{"compound": "Al1 In1 Sr1", "space_group": "Pnma", "method": "r2SCAN meta-GGA", "flat-surface absorptance averaged over the solar spectrum [%]": 43, "−ε1/ε2 at 300 nm": 1.24, "300 nm reflectivity [%]": 66, "visible light transmission (VLT) at 10 nm film thickness [%]": 14}
{"compound": "Pd1 Se2", "space_group": "Pa-3", "method": "r2SCAN+rVV10", "flat-surface absorptance averaged over the solar spectrum [%]": 46, "−ε1/ε2 at 633 nm": 0.00, "633 nm reflectivity [%]": 41, "visible light transmission (VLT) at 10 nm film thickness [%]": 36, "polarization-dependent reflectance difference (633 nm) [points]": 0, "mean interband contribution to Im ε between 800 and 2500 nm": 31.3}
{"compound": "full-Heusler YPd2Sb", "method": "r2SCAN meta-GGA", "flat-surface absorptance averaged over the solar spectrum [%]": 49, "−ε1/ε2 at 633 nm": 0.19, "633 nm reflectivity [%]": 62, "visible light transmission (VLT) at 10 nm film thickness [%]": 32, "polarization-dependent reflectance difference (633 nm) [points]": 0, "median-to-maximum ratio of the plasma frequencies along the three principal axes": 1}
{"compound": "Mg2 Pt1 Zn1", "space_group": "Fm-3m", "method": "r2SCAN+rVV10", "flat-surface absorptance averaged over the solar spectrum [%]": 22}
{"compound": "BaRh2P2", "space_group": "I4/mmm", "method": "r2SCAN meta-GGA", "flat-surface absorptance averaged over the solar spectrum [%]": 53, "−ε1/ε2 at 532 nm": 0.00, "532 nm reflectivity [%]": 35, "visible light transmission (VLT) at 10 nm film thickness [%]": 42}
{"compound": "Lu2 Mg3 Pd5", "space_group": "R-3m", "method": "r2SCAN meta-GGA", "flat-surface absorptance averaged over the solar spectrum [%]": 25, "−ε1/ε2 at 633 nm": 1.01, "633 nm reflectivity [%]": 62, "visible light transmission (VLT) at 10 nm film thickness [%]": 47, "polarization-dependent reflectance difference (633 nm) [points]": 3, "mean interband contribution to Im ε between 800 and 2500 nm": 20.2}
{"compound": "PtAuGa4", "space_group": "P4/mmm", "method": "r2SCAN meta-GGA", "flat-surface absorptance averaged over the solar spectrum [%]": 26, "−ε1/ε2 at 633 nm": 1.22, "633 nm reflectivity [%]": 72, "visible light transmission (VLT) at 10 nm film thickness [%]": 38}
{"compound": "Ca1 In2 Rh1", "space_group": "Cmcm", "method": "r2SCAN meta-GGA", "flat-surface absorptance averaged over the solar spectrum [%]": 39, "−ε1/ε2 at 633 nm": 0.36, "633 nm reflectivity [%]": 56, "visible light transmission (VLT) at 10 nm film thickness [%]": 36, "polarization-dependent reflectance difference (633 nm) [points]": 20, "median-to-maximum ratio of the plasma frequencies along the three principal axes": 0.95}